DFT (r2SCAN) predicts that rhombohedral Y$_3$Rh$_4$Zn (R$\bar{3}$m) has an absorptive part ε$_2$ of the interband dielectric function averaged from 800 to 2500 nm of 38.
DFT (r2SCAN) gives tetragonal Tl$_2$AgMnCl$_6$ (I4/m) a mean Mn spin moment together with the spin it induces in its surroundings of 3.99 μ_B.